Computed values

amorphous phase of In-Ga-Zn-O with 4:1:1 cation stoichiometry, In atom (bonded to 6 O at 2.10 to 2.44 Å), quenched sample no. 6, free of defects by r2SCAN with semicore states (remark: such values missed their lab check, which had only other elements; a learned potential made the glass) → C_Q (e²qQ/h) of ¹¹⁵In -130 MHz
amorphous phase of In-Ga-Zn-O with 3:2:1 cation stoichiometry, In atom (bonded to 6 O; 2.56 Å from the defect) at interstitial H (charge -1; as a hydroxyl; nearest metals In at 2.6 Å, Ga at 2.6 Å, In at 2.6 Å, In at 2.6 Å and Ga at 2.9 Å) by r2SCAN (remark: such values missed their lab check, which had only other elements; a learned potential made the glass; it may ionize in a larger cell; metals trap two of the electrons, and in HSE06 such forms are almost never as stable as charge +1) → C_Q (e²qQ/h) of ¹¹⁵In 234 MHz, η (EFG) 0.13
amorphous indium gallium oxide with an atomic In:Ga ratio of 1:5, In atom (bonded to 6 O at 2.05 to 2.48 Å), quenched sample no. 6, free of defects by r2SCAN with semicore states (remark: such values missed their lab check, which had only other elements; a learned potential made the glass) → C_Q (e²qQ/h) of ¹¹⁵In -251 MHz
amorphous indium zinc oxide with an atomic In:Zn ratio of 5:1, In atom (bonded to 5 O; 3.05 Å from the defect) at interstitial H (charge -1; as a hydroxyl; nearest metals In at 2.6 Å, In at 2.8 Å, In at 2.8 Å, In at 2.8 Å and In at 2.8 Å) by LAK on r2SCAN geometries (remark: such values missed their lab check, which had only other elements; a learned potential made the glass; it may ionize in a larger cell; metals trap two of the electrons, and in HSE06 such forms are almost never as stable as charge +1; includes a lasting rearrangement of the glass) → C_Q (e²qQ/h) of ¹¹⁵In 215 MHz